First-principles data

[r2SCAN] BaAg2Ga2 (#129): occupation n_5p per Ba atom = 6.0, occupied Ba 5p band centre relative to E_F = -13.61 eV, occupation n_4d per Ag atom = 9.8, occupied Ag 4d band centre relative to E_F = -5.12 eV, occupation n_4s per Ga atom = 1.5, occupied Ga 4s band centre relative to E_F = -6.00 eV
[r2SCAN] Zr2ZnAl (#139): occupation n_4d per Zr atom = 3.3, occupied Zr 4d band centre relative to E_F = -1.72 eV, occupation n_3d per Zn atom = 9.9, occupied Zn 3d band centre relative to E_F = -7.24 eV, occupation n_3p per Al atom = 2.5, occupied Al 3p band centre relative to E_F = -2.44 eV
[r2SCAN] In3GaSn (P21/m): occupation n_4p per Ga atom = 2.0, occupied Ga 4p band centre relative to E_F = -3.51 eV, occupation n_5s per Sn atom = 1.6, occupied Sn 5s band centre relative to E_F = -6.44 eV, occupation n_5p per Sn atom = 2.3, occupied Sn 5p band centre relative to E_F = -3.09 eV
[r2SCAN] LaNb2O6Cl (#62): occupation n_2p per O atom = 4.8, barycentre of the filled part of the O 2p band referenced to the valence band edge E_v = -2.11 eV, occupation n_3p per Cl atom = 5.4, barycentre of the filled part of the Cl 3p band referenced to the valence band edge E_v = -0.96 eV
[r2SCAN] ZrTiRh4Zn2 (#123): occupation n_4d per Zr atom = 3.0, occupied Zr 4d band centre relative to E_F = -3.29 eV, occupation n_3d per Ti atom = 2.7, occupied Ti 3d band centre relative to E_F = -2.84 eV, occupation n_4d per Rh atom = 8.5, occupied Rh 4d band centre relative to E_F = -3.03 eV
[r2SCAN+rVV10] Rb3Pu2HfS6 (C2/m): occupation n_3p per S atom = 4.8, occupied S 3p band centre relative to E_F = -4.05 eV
[r2SCAN] WMo2Al8 (#12): occupation n_5d per W atom = 5.5, occupied W 5d band centre relative to E_F = -2.60 eV, occupation n_4d per Mo atom = 5.8, occupied Mo 4d band centre relative to E_F = -2.05 eV, occupation n_3p per Al atom = 2.1, occupied Al 3p band centre relative to E_F = -4.05 eV
[r2SCAN] Fe3Pt (#139): occupation n_3d per Fe atom = 6.6, occupied Fe 3d band centre relative to E_F = -2.99 eV, occupation n_5d per Pt atom = 9.0, occupied Pt 5d band centre relative to E_F = -4.04 eV
[r2SCAN] lead borophosphate (#152): occupation n_3p per P atom = 1.1, barycentre of the filled part of the P 3p band referenced to the valence band edge E_v = -5.39 eV, occupation n_2p per O atom = 5.0, barycentre of the filled part of the O 2p band referenced to the valence band edge E_v = -3.22 eV
[r2SCAN] AuZn2Sn (#8): occupation n_5d per Au atom = 9.7, occupied Au 5d band centre relative to E_F = -5.02 eV, occupation n_3d per Zn atom = 10, occupied Zn 3d band centre relative to E_F = -7.68 eV, occupation n_5s per Sn atom = 1.8, occupied Sn 5s band centre relative to E_F = -7.32 eV
[r2SCAN+rVV10] La3CI5 (#2): occupation n_5d per La atom = 2.0, occupation n_4f per La atom = 0.2, barycentre of the filled part of the La 4f band referenced to the valence band edge E_v = -3.11 eV, occupation n_2p per C atom = 3.0, occupation n_5p per I atom = 5.2, barycentre of the filled part of the I 5p band referenced to the valence band edge E_v = -4.15 eV
[r2SCAN+rVV10] Y6InTe5 (#12): occupation n_4d per Y atom = 2.1, occupied Y 4d band centre relative to E_F = -3.13 eV, occupation n_5s per In atom = 1.2, occupied In 5s band centre relative to E_F = -5.85 eV, occupation n_5p per In atom = 2.7, occupied In 5p band centre relative to E_F = -1.53 eV
[r2SCAN+rVV10] Be2(BO3)(OH)·H2O (Cc): occupation n_1s per H atom = 0.4, barycentre of the filled part of the H 1s band referenced to the valence band edge E_v = -5.72 eV, occupation n_2p per B atom = 1.1, barycentre of the filled part of the B 2p band referenced to the valence band edge E_v = -4.39 eV, occupation n_2p per O atom = 5.0, barycentre of the filled part of the O 2p band referenced to the valence band edge E_v = -2.92 eV
[r2SCAN] La3Cu3Au2 (#63): occupation n_5d per La atom = 2.3, occupied La 5d band centre relative to E_F = -2.22 eV, occupation n_4f per La atom = 0.2, occupied La 4f band centre relative to E_F = -2.10 eV, occupation n_3d per Cu atom = 9.7, occupied Cu 3d band centre relative to E_F = -2.93 eV
[r2SCAN] TbCuPb (#186): occupation n_5d per Tb atom = 2.2, occupied Tb 5d band centre relative to E_F = -2.54 eV, occupation n_3d per Cu atom = 9.7, occupied Cu 3d band centre relative to E_F = -3.40 eV, occupation n_6s per Pb atom = 1.5, occupied Pb 6s band centre relative to E_F = -9.47 eV
[r2SCAN] BaSrAmHfO6 (#2): occupation n_5d per Hf atom = 1.8, barycentre of the filled part of the Hf 5d band referenced to the valence band edge E_v = -4.04 eV, occupation n_2p per O atom = 5.0, barycentre of the filled part of the O 2p band referenced to the valence band edge E_v = -3.06 eV